Formula & Space group & Theory & Remark & Result \\
\hline
Pb4SSe2Te & Cmmm & DFT-PBEsol & - & lowest optical phonon at the zone centre (negative if imaginary) 31.20 cm⁻¹ \\
BaCuBi & P-6m2 & DFT-PBEsol & - & density of states within about 0.2 eV of the Fermi level 0.319 states/eV per atom; mean Fermi velocity 2.074 10⁵ m/s \\
rhombohedral Al$_2$S$_3$ & R$\bar{3}$, #148 & DFT (r2SCAN) & - & volume 17.6 Å³/atom \\
rhombohedral F & R$\bar{3}$m, #166 & vdW-DF-cx & without LO-TO splitting & top optical phonon 967 cm-1 \\